First-principles data

SevenNet-0 (machine-learned potential) predicts that Th2As2Se (P-3m1) has a bulk modulus K of 86 GPa.
DFT-PBEsol gives InPS2Se2 (C2) a vt (polycrystal) of 1.698 km s⁻¹ and a Debye characteristic temperature from elastic data of 190.7 K.
DFT-r2SCAN predicts that LaAg2GaS4 (I-4) has a formation energy from the elements of -1.02 eV/atom.
DFT-r2SCAN gives Cu2CdGeSe3S (P1) an average nearest-neighbor distance around S (CN = 4) of 2.346 angstrom.